Simulation summary

Calculations on a single Mo adatom on bare monoclinic ZrO2(-111) (unreacted with the surface) with r²SCAN+rVV10 (remark: this method missed its lab check; rests on an intact structure that is metastable against reacting with the surface) yield an energy released on adsorbing a free atom from vacuum (positive if exothermic) of 1.28 eV.
Calculations on Pd_1 on Ir(111) (no reaction with the surface) with PBEsol (remark: the same calculation in r2SCAN+rVV10 missed its lab check) yield an energy released on adsorbing a free atom from vacuum (positive if exothermic) of 3.97 eV.